{"formula": "tetragonal LuTeCl", "sg": "P4/nmm", "xc": "HSE06", "conduction-band effective mass [mₑ]": 0.34}
{"formula": "CaMg2P2", "sg": "P-3m1", "xc": "r2SCAN", "hole eff. mass (directional harmonic avg.) [mₑ]": 0.376}